| Formula | Space group | System | Functional | Remark | Result |
|---|---|---|---|---|---|
| monoclinic HfO2 | P21/c | W on Hf's site next to a vacancy of O, on the O site with 3 Hf neighbours at a mean 2.08 Å, net spin 1 μB at charge +3 and 2 μB at charge +2 | HSE | the spin is unsure; the pair isn't bound at some charges; such values missed their lab check | Franck–Condon energy E_FC in final charge state +3, from the ground-state geometry of initial charge state +2 1.06 eV; Huang-Rhys parameter for charge state +3, from the relaxed geometry of charge state +2 24; ħΩ (charge +3, +3/+2 configuration coordinate) 37 meV; Franck–Condon energy E_FC in final charge state +2, from the ground-state geometry of initial charge state +3 1.05 eV; Huang-Rhys parameter for charge state +2, from the relaxed geometry of charge state +3 24; ħΩ (charge +2, +3/+2 configuration coordinate) 37 meV |
| hafnon (HfO4Si) | - | substitutional manganese impurity at the hafnium site, net magnetization 3 μB (q = 0), 4 μB (q = -1) | r²SCAN | from an extrapolated curve; such values missed their lab check | Franck–Condon energy E_FC in final charge state 0, from the ground-state geometry of initial charge state -1 1.14 eV; Huang-Rhys parameter for charge state 0, from the relaxed geometry of charge state -1 23 |
| α-Al2O3 | R-3c | Ge on Al's site next to a vacancy of O, net spin 0 μB at charge +3 and 1 μB at charge +2, in a metastable form at charge +3 | DD-r2SCAN | one charge is never the lowest (negative U); the pair isn't bound at some charges; such values missed their lab check | Franck–Condon energy E_FC in final charge state +3, from the ground-state geometry of initial charge state +2 1.82 eV; Huang-Rhys parameter for charge state +3, from the relaxed geometry of charge state +2 40; ħΩ (charge +3, +3/+2 configuration coordinate) 40 meV; Franck–Condon energy E_FC in final charge state +2, from the ground-state geometry of initial charge state +3 1.86 eV; Huang-Rhys parameter for charge state +2, from the relaxed geometry of charge state +3 40; ħΩ (charge +2, +3/+2 configuration coordinate) 40 meV |
| BN | F-43m | nitrogen on the boron site, total magnetization (μB): 1 for q = -1, 0 for q = -2, metastable minimum for q = -1 | r²SCAN | such values missed their lab check | Franck–Condon energy E_FC in final charge state -1, from the ground-state geometry of initial charge state -2 0.64 eV; Huang-Rhys parameter for charge state -1, from the relaxed geometry of charge state -2 8.0; ħΩ (charge -1, -1/-2 configuration coordinate) 69 meV; Franck–Condon energy E_FC in final charge state -2, from the ground-state geometry of initial charge state -1 0.81 eV; Huang-Rhys parameter for charge state -2, from the relaxed geometry of charge state -1 9.2; ħΩ (charge -2, -1/-2 configuration coordinate) 80 meV |
| m-O2Zr | - | interstitial zirconium, net magnetization 1 μB (q = +1), 0 μB (q = 0) | DD-r2SCAN | such values missed their lab check | Franck–Condon energy E_FC in final charge state +1, from the ground-state geometry of initial charge state 0 0.66 eV; Huang-Rhys parameter for charge state +1, from the relaxed geometry of charge state 0 16; ħΩ (charge +1, +1/0 configuration coordinate) 30 meV; Franck–Condon energy E_FC in final charge state 0, from the ground-state geometry of initial charge state +1 0.60 eV; Huang-Rhys parameter for charge state 0, from the relaxed geometry of charge state +1 15; ħΩ (charge 0, +1/0 configuration coordinate) 28 meV |
| hexagonal La2O3 | - | substitutional carbon impurity at the oxygen site, total magnetization (μB): 0 for q = +6, 1 for q = +5, metastable minimum for q = +6 | HISS | one charge is never the lowest (negative U); an unsure charge correction; such values missed their lab check | Franck–Condon energy E_FC in final charge state +6, from the ground-state geometry of initial charge state +5 2.41 eV; Huang-Rhys parameter for charge state +6, from the relaxed geometry of charge state +5 56; ħΩ (charge +6, +6/+5 configuration coordinate) 42 meV; Franck–Condon energy E_FC in final charge state +5, from the ground-state geometry of initial charge state +6 1.70 eV; Huang-Rhys parameter for charge state +5, from the relaxed geometry of charge state +6 37; ħΩ (charge +5, +6/+5 configuration coordinate) 44 meV |
| bixbyite In2O3 | Ia-3 | Ag on In's site, on the In site with 6 O neighbours at a mean 2.18 Å, net spin 0 μB at charge +2 and 1 μB at charge +1 | HISS | a lower electronic state was found; such values missed their lab check | Franck–Condon energy E_FC in final charge state +2, from the ground-state geometry of initial charge state +1 1.03 eV; Huang-Rhys parameter for charge state +2, from the relaxed geometry of charge state +1 21; ħΩ (charge +2, +2/+1 configuration coordinate) 46 meV; Franck–Condon energy E_FC in final charge state +1, from the ground-state geometry of initial charge state +2 1.12 eV; Huang-Rhys parameter for charge state +1, from the relaxed geometry of charge state +2 27; ħΩ (charge +1, +2/+1 configuration coordinate) 38 meV |
| 4H-CSi | - | silicon vacancy defect paired with a substitutional phosphorus impurity at the silicon site, hk configuration on the Si sublattice, M = 3 μB (q = 0) and 2 μB (q = -1), metastable geometry in the 0 charge state | r²SCAN | such values missed their lab check | Franck–Condon energy E_FC in final charge state 0, from the ground-state geometry of initial charge state -1 0.27 eV; Huang-Rhys parameter for charge state 0, from the relaxed geometry of charge state -1 3.7; ħΩ (charge 0, 0/-1 configuration coordinate) 59 meV; Franck–Condon energy E_FC in final charge state -1, from the ground-state geometry of initial charge state 0 0.27 eV; Huang-Rhys parameter for charge state -1, from the relaxed geometry of charge state 0 3.6; ħΩ (charge -1, 0/-1 configuration coordinate) 62 meV |
| InGaZnO4 | P2/m | Ga on Zn's site next to a vacancy of In, with its cations ordered, on the In site with 6 O neighbours at a mean 2.19 Å, net spin 2 μB at charge +2 and 1 μB at charge +1 | HISS | the same atoms are lower as another defect; such values missed their lab check | Franck–Condon energy E_FC in final charge state +2, from the ground-state geometry of initial charge state +1 1.26 eV; Huang-Rhys parameter for charge state +2, from the relaxed geometry of charge state +1 39; ħΩ (charge +2, +2/+1 configuration coordinate) 29 meV; Franck–Condon energy E_FC in final charge state +1, from the ground-state geometry of initial charge state +2 1.36 eV; Huang-Rhys parameter for charge state +1, from the relaxed geometry of charge state +2 37; ħΩ (charge +1, +2/+1 configuration coordinate) 33 meV |
| alpha-quartz GeO2 | P3121 | hydrogen at an interstitial site, net magnetization 0 μB (q = +1), 1 μB (q = 0) | DD-r2SCAN | one charge is never the lowest (negative U); from an extrapolated curve; such values missed their lab check | Franck–Condon energy E_FC in final charge state 0, from the ground-state geometry of initial charge state +1 2.19 eV; Huang-Rhys parameter for charge state 0, from the relaxed geometry of charge state +1 85 |
| ordered Hf0.5Zr0.5O2 | Pc | substitutional lanthanum impurity at the zirconium site, net magnetization 1 μB (q = 0), 0 μB (q = -1) | HSE | the same atoms are lower as another defect; from an extrapolated curve; such values missed their lab check | Franck–Condon energy E_FC in final charge state 0, from the ground-state geometry of initial charge state -1 1.09 eV; Huang-Rhys parameter for charge state 0, from the relaxed geometry of charge state -1 28 |
| monoclinic Ga2O3 | - | gallium vacancy defect paired with a substitutional calcium impurity at the gallium site, 4-fold O-coordinated Ga site (mean distance 1.84 Å) and 6-fold O-coordinated Ga site (mean distance 2.00 Å), total magnetic moment 1 μB for q = -1 and 0 μB for q = -2 | HISS | one charge is never the lowest (negative U); such values missed their lab check | Franck–Condon energy E_FC in final charge state -1, from the ground-state geometry of initial charge state -2 1.88 eV; Huang-Rhys parameter for charge state -1, from the relaxed geometry of charge state -2 52; ħΩ (charge -1, -1/-2 configuration coordinate) 33 meV; Franck–Condon energy E_FC in final charge state -2, from the ground-state geometry of initial charge state -1 1.80 eV; Huang-Rhys parameter for charge state -2, from the relaxed geometry of charge state -1 52; ħΩ (charge -2, -1/-2 configuration coordinate) 31 meV |
| c-Si | - | carbon at an interstitial site paired with a tin substitutional, net magnetization 0 μB (q = 0), 1 μB (q = -1) | DD-r2SCAN | such values missed their lab check | Franck–Condon energy E_FC in final charge state 0, from the ground-state geometry of initial charge state -1 0.10 eV; Huang-Rhys parameter for charge state 0, from the relaxed geometry of charge state -1 4.7; ħΩ (charge 0, 0/-1 configuration coordinate) 22 meV; Franck–Condon energy E_FC in final charge state -1, from the ground-state geometry of initial charge state 0 0.08 eV; Huang-Rhys parameter for charge state -1, from the relaxed geometry of charge state 0 4.2; ħΩ (charge -1, 0/-1 configuration coordinate) 20 meV |
| C | Fd-3m | S on C's site, net spin 0 μB at charge 0 and 1 μB at charge -1 | r²SCAN | a lower electronic state was found; one charge would lose its carrier to a band; such values missed their lab check | Franck–Condon energy E_FC in final charge state 0, from the ground-state geometry of initial charge state -1 0.19 eV; Huang-Rhys parameter for charge state 0, from the relaxed geometry of charge state -1 2.6; ħΩ (charge 0, 0/-1 configuration coordinate) 73 meV; Franck–Condon energy E_FC in final charge state -1, from the ground-state geometry of initial charge state 0 0.16 eV; Huang-Rhys parameter for charge state -1, from the relaxed geometry of charge state 0 2.3; ħΩ (charge -1, 0/-1 configuration coordinate) 69 meV |
| β-N4Si3 | P63/m | substitutional oxygen impurity at the nitrogen site paired with a substitutional boron impurity at the silicon site, at the N site with 3 Si neighbors (average distance 1.74 Å), spin moment 1 μB in the -1 charge state and 0 μB in the -2 charge state, with the -2 charge state in a metastable structure | HSE | one charge is never the lowest (negative U); the pair isn't bound at some charges; such values missed their lab check | Franck–Condon energy E_FC in final charge state -1, from the ground-state geometry of initial charge state -2 1.85 eV; Huang-Rhys parameter for charge state -1, from the relaxed geometry of charge state -2 34; ħΩ (charge -1, -1/-2 configuration coordinate) 50 meV; Franck–Condon energy E_FC in final charge state -2, from the ground-state geometry of initial charge state -1 1.30 eV; Huang-Rhys parameter for charge state -2, from the relaxed geometry of charge state -1 21; ħΩ (charge -2, -1/-2 configuration coordinate) 57 meV |
| zinc-blende BP | - | tungsten at an interstitial site | DD-RSH-CAM | a lower state may be missing; unreliable, as a larger cell changes the relaxation energy greatly; this method missed its lab check on levels | structural relaxation energy after a defect of charge +1 captures an electron 0.27 eV |
| cubic AsGa | - | nitrogen at an interstitial site, total magnetization (μB): 0 for q = +1, 1 for q = 0, metastable minimum for q = +1 | r²SCAN | one charge would lose its carrier to a band; such values missed their lab check | Franck–Condon energy E_FC in final charge state +1, from the ground-state geometry of initial charge state 0 0.05 eV; Huang-Rhys parameter for charge state +1, from the relaxed geometry of charge state 0 2.6; ħΩ (charge +1, +1/0 configuration coordinate) 18 meV; Franck–Condon energy E_FC in final charge state 0, from the ground-state geometry of initial charge state +1 0.06 eV; Huang-Rhys parameter for charge state 0, from the relaxed geometry of charge state +1 2.8; ħΩ (charge 0, +1/0 configuration coordinate) 20 meV |
| rhombohedral AlLaO3 | - | oxygen vacancy defect, net magnetization 0 μB (q = +2), 1 μB (q = +1) | DD-r2SCAN | such values missed their lab check | Franck–Condon energy E_FC in final charge state +2, from the ground-state geometry of initial charge state +1 1.25 eV; Huang-Rhys parameter for charge state +2, from the relaxed geometry of charge state +1 32; ħΩ (charge +2, +2/+1 configuration coordinate) 33 meV; Franck–Condon energy E_FC in final charge state +1, from the ground-state geometry of initial charge state +2 1.28 eV; Huang-Rhys parameter for charge state +1, from the relaxed geometry of charge state +2 33; ħΩ (charge +1, +2/+1 configuration coordinate) 34 meV |
| wurtzite BeO | P63mc | substitutional fluorine impurity at the oxygen site, net magnetization 1 μB (q = 0), 0 μB (q = -1) | r²SCAN | one charge is never the lowest (negative U); such values missed their lab check | Franck–Condon energy E_FC in final charge state 0, from the ground-state geometry of initial charge state -1 2.48 eV; Huang-Rhys parameter for charge state 0, from the relaxed geometry of charge state -1 43; ħΩ (charge 0, 0/-1 configuration coordinate) 52 meV; Franck–Condon energy E_FC in final charge state -1, from the ground-state geometry of initial charge state 0 2.17 eV; Huang-Rhys parameter for charge state -1, from the relaxed geometry of charge state 0 32; ħΩ (charge -1, 0/-1 configuration coordinate) 61 meV |
| anatase O2Ti | - | substitutional cobalt impurity at the titanium site, total magnetization (μB): 3 for q = 0, 4 for q = -1, metastable minimum for q = 0 | HISS | the same atoms are lower as another defect; such values missed their lab check | Franck–Condon energy E_FC in final charge state 0, from the ground-state geometry of initial charge state -1 0.96 eV; Huang-Rhys parameter for charge state 0, from the relaxed geometry of charge state -1 18; ħΩ (charge 0, 0/-1 configuration coordinate) 45 meV; Franck–Condon energy E_FC in final charge state -1, from the ground-state geometry of initial charge state 0 1.22 eV; Huang-Rhys parameter for charge state -1, from the relaxed geometry of charge state 0 26; ħΩ (charge -1, 0/-1 configuration coordinate) 42 meV |
| Si2N2O | Cmc21 | Mn on Si's site, net spin 4 μB at charge -1 and 5 μB at charge -2 | DD-r2SCAN | such values missed their lab check | Franck–Condon energy E_FC in final charge state -1, from the ground-state geometry of initial charge state -2 1.12 eV; Huang-Rhys parameter for charge state -1, from the relaxed geometry of charge state -2 23; ħΩ (charge -1, -1/-2 configuration coordinate) 42 meV; Franck–Condon energy E_FC in final charge state -2, from the ground-state geometry of initial charge state -1 1.13 eV; Huang-Rhys parameter for charge state -2, from the relaxed geometry of charge state -1 24; ħΩ (charge -2, -1/-2 configuration coordinate) 40 meV |
| zinc-blende ZnSe | F-43m | Cu on Zn's site, net spin 1 μB at charge 0 and 0 μB at charge -1 | r²SCAN | such values missed their lab check | Franck–Condon energy E_FC in final charge state 0, from the ground-state geometry of initial charge state -1 0.13 eV; Huang-Rhys parameter for charge state 0, from the relaxed geometry of charge state -1 7.3; ħΩ (charge 0, 0/-1 configuration coordinate) 13 meV; Franck–Condon energy E_FC in final charge state -1, from the ground-state geometry of initial charge state 0 0.14 eV; Huang-Rhys parameter for charge state -1, from the relaxed geometry of charge state 0 7.7; ħΩ (charge -1, 0/-1 configuration coordinate) 15 meV |
| zinc-blende Ge0.5Si0.5 | - | substitutional chromium impurity at the silicon site | HSE | unreliable, as a larger cell changes the relaxation energy greatly; this method missed its lab check on levels | reorganisation energy λ for hole capture by a centre of charge -1 0.15 eV |
| wurtzite GaN | P63mc | interstitial nitrogen paired with a substitutional arsenic impurity at the nitrogen site, net magnetization 0 μB (q = +3), 1 μB (q = +2) | HISS | it has rearranged away from the named sites; one charge is never the lowest (negative U); from an extrapolated curve; such values missed their lab check | Franck–Condon energy E_FC in final charge state +2, from the ground-state geometry of initial charge state +3 2.10 eV |
| wurtzite AlN | P63mc | aluminum vacancy defect paired with a substitutional scandium impurity at the aluminum site, net magnetization 3 μB (q = 0), 2 μB (q = -1) | HSE | the spin is unsure; such values missed their lab check | Franck–Condon energy E_FC in final charge state 0, from the ground-state geometry of initial charge state -1 0.61 eV; Huang-Rhys parameter for charge state 0, from the relaxed geometry of charge state -1 13; ħΩ (charge 0, 0/-1 configuration coordinate) 38 meV; Franck–Condon energy E_FC in final charge state -1, from the ground-state geometry of initial charge state 0 0.72 eV; Huang-Rhys parameter for charge state -1, from the relaxed geometry of charge state 0 14; ħΩ (charge -1, 0/-1 configuration coordinate) 41 meV |
| alpha-quartz O2Si | - | substitutional phosphorus impurity at the silicon site paired with a substitutional magnesium impurity at the silicon site, net magnetization 1 μB (q = +2), 0 μB (q = +1) | HSE | it has rearranged away from the named sites; such values missed their lab check | Franck–Condon energy E_FC in final charge state +2, from the ground-state geometry of initial charge state +1 1.35 eV; Huang-Rhys parameter for charge state +2, from the relaxed geometry of charge state +1 37; ħΩ (charge +2, +2/+1 configuration coordinate) 30 meV; Franck–Condon energy E_FC in final charge state +1, from the ground-state geometry of initial charge state +2 1.67 eV; Huang-Rhys parameter for charge state +1, from the relaxed geometry of charge state +2 42; ħΩ (charge +1, +2/+1 configuration coordinate) 34 meV |
| Te-I | - | nitrogen at an interstitial site | DD-RSH-CAM | an unsure finite-size correction; a lower state may be missing; unreliable, as a larger cell changes the relaxation energy greatly; this method missed its lab check on levels | structural relaxation energy after a defect of charge 0 captures an electron 0.48 eV |
| diamond-cubic Ge | Fd-3m | sulfur substitutional paired with a bismuth substitutional, net magnetization 1 μB (q = 0), 0 μB (q = -1) | HISS | it has rearranged away from the named sites; one charge is never the lowest (negative U); such values missed their lab check | Franck–Condon energy E_FC in final charge state 0, from the ground-state geometry of initial charge state -1 0.37 eV; Huang-Rhys parameter for charge state 0, from the relaxed geometry of charge state -1 40; ħΩ (charge 0, 0/-1 configuration coordinate) 9 meV; ħΩ (charge -1, 0/-1 configuration coordinate) 13 meV; 0 K emission peak width (FWHM) for capture of a VBM hole by the -1 charge state 0.14 eV |